According to DFT-r2SCAN, the (114) surface of Sc4CoRu3 (I4/mmm) has a work function φ of 3.99 eV.
According to r2SCAN+rVV10, the (0001) surface of Bi3S4 (R-3m) has a work function φ of 4.84 eV.